Simulation summary

Q: What does WC give for LaW2SiGeC (P4mm) (remark: doubtful: it includes the strain energy of another functional's geometry)?
A: The formation energy per atom is -0.41 eV per atom.

Task: estimate the r2SCAN result for Pt4In3Sn (I4/mmm).
Answer: formation energy per atom -0.39 eV per atom